KH8N3 in C2221 by DFT-HSE06 -> theoretical largest E$_g$ near the Fermi energy 3.614 eV, theoretical energy gap between occupied and unoccupied states 3.614 eV
ScAl$_3$As$_4$S$_{16}$ in I$\bar{4}$, #82 by r2SCAN+D3(BJ)-ATM -> volume 24.1 Å³ per atom
hafnium zirconium carbide (Hf$_2$ZrC$_2$) in R$\bar{3}$m, #166 by r2SCAN+SOC -> density of states N(E) averaged over approximately E$_F$ ± 0.4 eV 0.463 states/eV per atom
Cu$_6$InO$_8$Cl in Fm$\bar{3}$m, #225, neutral O monovacancy (V$_{O}$), 32-atom supercell by DFT-HSE06 -> density of states N(E) averaged over approximately E$_F$ ± 0.4 eV 0.325 states/eV per atom
CdSbO2Cl in P21/m by MACE-MPA-0 (machine-learned potential) -> modulus of rigidity (Hill average) 17.63 GPa, Hill-averaged Young's modulus 47.88 GPa, ν$_{VRH}$ 0.358, isotropic aggregate V$_P$ 3.848 km s⁻¹, transverse elastic wave velocity in the polycrystal 1.810 km s⁻¹, Debye temperature from elastic constants 228.8 K
barium iridium germanide (Ba$_3$Ir$_4$Ge$_{16}$) in Fmmm, #69, Ca replacing Ba (Ca$_{Ba}$) (18-fold site), 1 in every 6 substituted by DFT-r2SCAN -> density of states N(E) averaged over approximately E$_F$ ± 0.4 eV 0.417 states/eV per atom
LaRhGe in I41md, (110) surface, 4.6 Å film by r2SCAN+SOC -> electron work function 3.05 eV
In$_2$MnTeO$_8$ in Cmmm, #65, Cd replacing In (Cd$_{In}$), 1 in every 4 substituted by DFT-HSE06 -> theoretical largest E$_g$ near the Fermi energy 1.297 eV, theoretical energy gap between occupied and unoccupied states 0.000 eV, net spin magnetic moment per cell 5 μ_B, maximum spin magnetic moment on a single atom 3.022 μ_B